Calculated properties

When an Ag-on-Ni substitution in nickel monosilicide (Pnma) is calculated with optB86b-vdW on r2SCAN geometries (remark: not checked against measurements), the defect formation energy of dissolved Ag, chemical potentials fixed by bulk Ag and bulk Ni is 2.42 eV.
We ran PBEsol on r2SCAN geometries on Al on Ti's site in TiSi2 (Fddd) (rich limits set by the pure elements or spontaneous vacancies, ignoring other compounds) (remark: not checked against measurements) and found that its defect formation energy of dissolved Al, Ti-rich chemical potentials, bulk Al reference is 3.05 eV and its defect formation energy of dissolved Al, Si-rich chemical potentials, bulk Al reference is 1.04 eV.
When carbon trapped by the osmium vacancy in OsAl (Pm-3m) (C adjacent to 2 Al and 3 Os, including the cost of creating the vacancy, CH4 as C source with H2 as by-product, elemental reservoir for the removed Os) is calculated with DFT-r2SCAN (remark: not checked against measurements), the solution energy without ZPE correction is 4.18 eV and the dissolution energy including zero-point vibrational energy is 3.64 eV.
When Cl in an interstitial position in titanium nitride (Fm-3m) (lowest-energy site, Cl referenced to gas-phase Cl2) is calculated with PBEsol on rescaled r2SCAN geometries (remark: not checked against measurements; the small cell strains the interstitial, raising its energy), the solution energy without ZPE correction is 8.19 eV and the zero-point-corrected dissolution energy (zero-point term from r²SCAN) is 8.24 eV.
When a substitutional Ti dopant in zirconium (P6_3/mmc) is calculated with optB86b-vdW on r2SCAN geometries (remark: not checked against measurements), the heat of solution of Ti from bulk titanium is 0.19 eV.
We ran PBE0-D3(BJ) on r2SCAN+rVV10 geometries on one H2O molecule in FSG dielectric (SiOF) with [F] = 7 at.% (Si36F8O68) (guest in the most stable position of one cell, its centre 2.63 Å from the nearest atom of the empty glass, nearest guest–host pair H–O at 2.01 Å) (remark: not checked against measurements; the glass is a bond-switching model) and found that its E_sol (vs. free gas, < 0 if bound) is -0.44 eV.
When a Ru-on-Mo substitution in molybdenum disilicide (I4/mmm) (chemical potentials bounded by the elemental phases or spontaneous vacancy formation, competing compounds not considered) is calculated with DFT-r2SCAN (remark: not checked against measurements; may not be converged with the cell's size), the defect formation energy of dissolved Ru, Mo-rich chemical potentials, bulk Ru reference is 0.54 eV and the defect formation energy of dissolved Ru, Si-rich chemical potentials, bulk Ru reference is -0.87 eV.
We ran RPBE on r2SCAN geometries on Ru in an interstitial position in dimolybdenum nitride (I4_1/amd) (remark: not checked against measurements; the host's order may not be its lowest; the perfect host can distort, which makes this less sure; the ideal crystal is unstable in this method; a lower, rearranged form of the interstitial may be missing; a lower, disordered structure isn't counted) and found that its heat of solution of Ru from bulk ruthenium is 4.76 eV.
We ran PBE0-D3(BJ) on r2SCAN+rVV10 geometries on one HF molecule in carbon-bridged OSG (SiCOH) with bridging CH2:O = 1:3 (model Si32C16O48H32) (guest in the most stable position of one cell, its centre 2.44 Å from the nearest atom of the empty glass, nearest guest–host pair H–O at 1.61 Å) (remark: not checked against measurements; the glass is a bond-switching model) and found that its E_sol (vs. free gas, < 0 if bound) is -0.57 eV.
When F in an interstitial position in palladium silicide (P-62m) (ground-state site, F–Si coordination number 1, fluorine uptake from HF with H2 evolution) is calculated with DFT-r2SCAN (remark: not checked against measurements), the solution energy without ZPE correction is 1.51 eV and the dissolution energy including zero-point vibrational energy is 1.45 eV.
When one H2 molecule in amorphous phosphosilicate with a 1:8 phosphorus-to-silicon atom ratio (represented by Si32P4O74) (guest in the most stable position of one cell, its centre 2.97 Å from the nearest atom of the empty glass, nearest guest–host pair H–O at 2.61 Å) is calculated with r2SCAN+rVV10 (remark: not checked against measurements; the glass is a bond-switching model), the E_sol (vs. free gas, < 0 if bound) is -0.13 eV and the zero-point energy correction to the solution energy is 0.07 eV.
When a single interstitial La atom in a-SiO2 (in charge state +3, EF = (E_VBM + E_CBM)/2, averaged over the most favourable site per cell) is calculated with r2SCAN+rVV10 on r2SCAN geometries (remark: not checked against measurements; a learned potential made the glass), the heat of solution relative to bulk La is -0.45 eV and the solution energy (atomic La reference) is -4.67 eV.
We ran rev-vdW-DF2 on r2SCAN+rVV10 geometries on one CO molecule in porous low-k organosilicate glass (SiCOH) with two methyl groups per three Si atoms (simulated as Si27C18O45H54) (guest in the most stable position of one cell, its centre 3.03 Å from the nearest atom of the empty glass, nearest guest–host pair O–H at 2.77 Å) (remark: not checked against measurements; the glass is a bond-switching model) and found that its E_sol (vs. free gas, < 0 if bound) is -0.27 eV.
When interstitial Si in W2C (P-31m) is calculated with optB86b-vdW on r2SCAN geometries (remark: not checked against measurements), the heat of solution of Si from bulk silicon is 3.88 eV.
When Ru on C's site in Ti2AlC (P63/mmc) is calculated with DFT-r2SCAN (remark: not checked against measurements), the solution energy of Ru relative to bulk Ru and diamond is 5.88 eV.
When a single interstitial Ru atom in a-Al2SiO5 (in charge state +2, EF = (E_VBM + E_CBM)/2, averaged over the most favourable site per cell) is calculated with DD-PBE0 on r2SCAN geometries (remark: not checked against measurements; a learned potential made the glass), the solution energy (atomic Ru reference) is -2.48 eV.